Formula; Space group; Method; Result
CaMnIn4O8; R3m; r2SCAN+U; "G 41.5 GPa; modulus of elasticity in tension 113 GPa; ν 0.37; density 5.90 g cm⁻³; K 142 GPa; universal anisotropy 1.1"
VPt2Au; P4/mmm; DFT (r2SCAN); bulk elastic modulus 196 GPa
Rb3AcF7; Cm; DFT (r2SCAN); average volume per atom 23 Å³ per atom
La2Ru2Si; C2/c; DFT (r2SCAN); "G 23.3 GPa; modulus of elasticity in tension 64.4 GPa; ν 0.38; density 7.81 g cm⁻³; K 80.7 GPa; universal anisotropy 1.8"
HfTa2Ru3; P4/mmm; DFT (r2SCAN); "unscreened free-electron (Drude) plasma energy 4.80 eV; smallest principal Drude plasma energy ħω_p 4.24 eV; lowest volume plasmon energy Ep 15.95 eV; solar absorptance at zero transmittance 45 %; luminous transmittance of a 10 nm thick film 22 %; hyperbolic spectral bandwidth Δ(ħω) 0.00 eV"
Sr3Ag3Al; C2/m; DFT (r2SCAN); average volume per atom 29 Å³ per atom
SrBiGaO5; C2/c; DFT (r2SCAN); electron effective mass m* 0.40 m_0
Li2YIn; Fm-3m; DFT (r2SCAN); "unscreened free-electron (Drude) plasma energy 2.11 eV; lowest volume plasmon energy Ep 4.78 eV; width of the transparent region above the plasmon frequency 0.00 eV; solar absorptance at zero transmittance 53 %; luminous transmittance of a 10 nm thick film 28 %; interband ε2 averaged over 800–2500 nm 20"